rhombohedral Mn$_{3}$CoGe$_{4}$ (manganese cobalt germanide) [R3, #146] was studied in r²SCAN, where its net moment equals 1.05 μB per atom. C2N2S [Cmcm] was studied in r2SCAN+D4, where its net moment equals 0.00 μB per atom.